First-principles data

1. electron attachment to an isolated Si(SH)3 molecule with dissociation into neutral Si(SH)2 and the SH⁻ anion: r²SCAN-D4//ωB97X-D3(BJ) (remark: not checked against measurements) thermodynamic threshold (T = 0 K) -0.08 eV
2. dissociative ionization of gaseous Rh(CO)(PF3) by electron impact to give Rh(CO) + PF3⁺ + 2 e⁻: B2GP-PLYP-D3(BJ)//ωB97X-D3(BJ) (remark: not checked against measurements) thermodynamic threshold (T = 0 K) 12.89 eV
3. gas-phase ion-pair formation e⁻ + ZnMe(tBu) → ZnMe⁻ + tBu⁺ + e⁻: ωB97M-V//ωB97X-D3(BJ) (remark: not checked against measurements) thermodynamic threshold (T = 0 K) 8.35 eV
4. gas-phase ion-pair formation e⁻ + SiH(OEt)2 → SiH(OEt)⁻ + OEt⁺ (rearranged) + e⁻: PBE0-D3(BJ)//ωB97X-D3(BJ) (remark: not checked against measurements) thermodynamic threshold (T = 0 K) 9.18 eV
5. the gas-phase dissociative ionization e⁻ + C2H5Br → CH2Br + CH3⁺ + 2 e⁻, parent molecule: bromoethane: CCSD(T)//ωB97X-D3(BJ) thermodynamic threshold (T = 0 K) 13.61 eV
6. gas-phase dissociative electron attachment e⁻ + Zr(OEt) → Zr + OEt⁻: B2GP-PLYP-D3(BJ)//ωB97X-D3(BJ) (remark: not checked against measurements; spin-contaminated; an atom's spin-orbit lowering may be too small) thermodynamic threshold (T = 0 K) 3.23 eV
7. dissociative (e,2e) reaction of gas-phase HCOF leading to neutral FCO and the H⁺ ion: CCSD(T)//ωB97X-D3(BJ) (remark: not checked against measurements) thermodynamic threshold (T = 0 K) 17.90 eV
8. loss of Cl⁻ from TiCl3I on gas-phase electron attachment to leave neutral TiCl2I: ωB97M-V//ωB97X-D3(BJ) (remark: not checked against measurements; unsure, as CCSD(T) disagrees) thermodynamic threshold (T = 0 K) 0.02 eV